First-principles data

Crystal, Symmetry, Case, Functional, Vibrational energy ħω of H in the fixed host (lower of two modes across the path) [meV], Vibrational energy ħω of H in the fixed host (higher of two modes across the path) [meV]
Ta2AlC, P63/mmc, "H migration by the interstitial mechanism, at the highest saddle for diffusion in three dimensions, H next to 1 C", r2SCAN, 258, 268